Computed values

- ordered Na<sub>0.5</sub>Li<sub>0.5</sub>Se (No. 194): PBEsol formation energy from the elements -0.81 eV/atom
- CsCl-type KCl: PBE speed of sound (longitudinal, polycrystalline) 3.809 km s⁻¹, transverse wave speed c<sub>T</sub> in a polycrystalline solid 2.057 km s⁻¹, θ<sub>D</sub> from the mean sound velocity 225.6 K; vs experimental value: KCl (Fm-3m): transverse speed of sound 2.19 km/s (300 K, isotropic average from single-crystal constants), Debye temperature 230 K (approximate); KCl (rock salt, Fm-3m): longitudinal speed of sound 3.933 km/s (295 K, Hill average from single-crystal elastic constants, ultrasonic pulse)
- ordered GaSb<sub>0.5</sub>As<sub>0.5</sub> (No. 115), superlattice period 3 + 3: PET-MAD-S 1.6 (machine-learned potential) Voigt–Reuss–Hill shear modulus 35.89 GPa, isotropic Young's modulus in the Voigt–Reuss–Hill (VRH) scheme 88.72 GPa, Voigt-Reuss-Hill Poisson ratio ν<sub>VRH</sub> 0.236, hardness (Vickers, empirical estimate) 5.419 GPa, speed of sound (longitudinal, polycrystalline) 4.380 km s⁻¹, transverse wave speed c<sub>T</sub> in a polycrystalline solid 2.574 km s⁻¹
- YTaGe<sub>2</sub> (No. 26): PBE V/N 19.3 Å³ per atom